Calculated properties

At the r2SCAN on HSE06 geometries level, Ir_Zr in monoclinic zirconium dioxide (charge 0, spin 1/2, about C1 symmetry, nucleus: Zr with 7 O at 2.05 to 2.26 Å, 3.2 Å from the atom with the most spin) (remark: hardly checked against measurements for such a metal; the isotropic part lacks core polarization; in a test radical the isotropic part was over 25% off the all-electron value) shows an axial ⁹¹Zr hyperfine coupling b (A∥ = a + 2b) of -1.47 MHz.

According to HSE06 (partly with r2SCAN force constants) + T-matrix and Boltzmann transport, Nb_Ge in germanium (Ge) (charge state +1, off-site Nb (interstitial–vacancy-like), free-carrier scattering neglected, defect concentration 1×10²⁰ cm⁻³) (remark: the same calculation in r2SCAN missed its lab check on dopants that give free carriers; rough, as its electronic state depends on the k-points; the force constants are rough) has a reduction of the lattice thermal conductivity at 300 K of 51 % and an added thermal resistivity at 300 K of 16 m K/kW.